Calculated properties

Within a mean-field microkinetic model on optB88-vdW//rev-vdW-DF2 (worse than guessing on published processes), nickel thermal ALD on Ni(111), precursor Ni(CH₂CHCH₂)₂, second reactant O₂, third reactant NH₃ (doses: 10 Pa for 2 s then 100 Pa for 10 s then 100 Pa for 10 s, with 5 s purges) (remark: this model missed its lab check; the model has no sink for the precursor's carbon, so any that stays limits growth; saturation is unsure, as dense layers rebuild the surface; no growth of Ni, with solid NiO favoured; that may be false, as this functional puts deposition too far uphill) is found to have a net GPC (Ni, 100 °C) of 0.00 atoms/nm².
Within a mean-field microkinetic model on r2SCAN+rVV10//rev-vdW-DF2 (worse than guessing on published processes), thermal ALD of NiSi on Ni/Si-terminated NiSi(010) (axes b < a < c) from Ni(acac)2, then Si2H6 (doses: 10 Pa for 2 s then 100 Pa for 10 s, with 5 s purges, acac: acetylacetonate) (remark: this model missed its lab check; the precursor already loosens a ligand as it lands; the model has no sink for the precursor's carbon, so any that stays limits growth; saturation is unsure, as dense layers rebuild the surface; no growth of NiSi, with solid SiO2 favoured; that may be false, as this functional puts deposition too far uphill) is found to have a net GPC (Ni, 100 °C) of 0.00 atoms/nm², a net GPC (Si, 100 °C) of 0.00 atoms/nm², a net GPC (Ni, 200 °C) of 0.00 atoms/nm², a net GPC (Si, 200 °C) of 0.00 atoms/nm², a net GPC (Ni, 400 °C) of 0.00 atoms/nm² and a net GPC (Si, 400 °C) of 0.00 atoms/nm².
Within a mean-field microkinetic model on r2SCAN+rVV10//rev-vdW-DF2 (worse than guessing on published processes), thermal ALD of Ni2Si on Ni-terminated δ-Ni2Si(100) (axes b < a < c) from Ni(EtCp)2, then SiH4, then H2 (doses: 10 Pa for 2 s then 100 Pa for 10 s then 100 Pa for 10 s, with 5 s purges) (remark: this model missed its lab check; growth from the precursor alone may be false; the model has no sink for the precursor's carbon, so any that stays limits growth; saturation is unsure, as dense layers rebuild the surface; self-limited growth, off the film's composition) is found to have a net GPC (Ni, 100 °C) of 0.18 atoms/nm² and a net GPC (Si, 100 °C) of 0.36 atoms/nm².